DFT results

Formula  Space group  System  Theory  Remark  Result
Ba$_4$TiSnO$_8$  C2/m  -  DFT-LDA  doubtful  hole mass (harmonic mean over directions) 1.532 m_e
Mo$_3$Mn$_3$Sn$_2$  Pm  -  MACE-MPA-0 (machine-learned potential)  without LO-TO splitting  highest zone-center phonon 208 cm-1
TaSiC$_2$  P3m1  -  GGA-PBEsol  -  density of states within about 0.4 eV of the Fermi level 0.323 states/eV per atom
Na$_2$CdSe$_2$O$_6$  R$\bar{3}$m  -  GGA-PBEsol  doubtful: it includes the strain energy of another functional's geometry  formation energy -1.2 eV/atom
Ag$_5$CuSn$_2$  Pmm2  +3% biaxial strain in the (001) plane  WC  -  density of states within about 0.2 eV of the Fermi level 0.256 states/eV per atom
ReSTe  P$\bar{6}$m2  at 6 GPa  PBE+D3(BJ)  -  lattice constant a 3.228 Å; lattice constant c 12.22 Å; density 10.41 g/cm³; mean distance to the nearest neighbour 2.539 Å; shortest distance from Re to its first shell of neighbours 2.386 Å; longest distance from Re to its first shell of neighbours 2.692 Å
BiCuSeO  P4/nmm  -  HSE  -  calculated smallest direct gap 1.387 eV
AgPdSi2  Cmcm  -  PET-OMat-S (machine-learned potential)  without LO-TO splitting  highest zone-center phonon 417 cm-1
In$_2$PN  P3m1  -  HSE  -  calculated band gap 0.0 eV
Mn2HgS3  P3m1  -  MACE-MPA-0 (machine-learned potential)  -  bulk modulus 38 GPa
TiSn$_2$Se$_6$  R$\bar{3}$  -0.5% biaxial strain in the (0001) plane  vdW-DF2  -  density of states within about 0.2 eV of the Fermi level 0.642 states/eV per atom; energy relative to the unstrained cell 0.232 meV/atom; mean in-plane stress, positive in tension -0.350 GPa
Be$_4$SeTe$_3$  P$\bar{4}$m2  -  GGA-PBEsol  -  elastic Debye temperature 352.5 K
MoSe2  -  sheet  GGA-PBEsol  -  ionization potential 5.4 eV
BaSrZr$_2$O$_6$  Amm2  +1.5% biaxial strain in the (001) plane  HSE06@PBE  -  calculated smallest direct gap 5.299 eV
V$_{12}$AlGe$_3$  Pmmm  -  GGA-PBE  -  lattice constant a 4.770 Å; lattice constant b 4.786 Å; lattice constant c 9.539 Å
ZnSnO$_3$  C2/m  -  GGA-PBEsol  -  lattice constant a 11.11 Å; lattice constant b 3.209 Å; lattice constant c 8.181 Å; density 5.745 g/cm³; mean distance to the nearest neighbour 1.977 Å; β of the conventional cell 113.0 °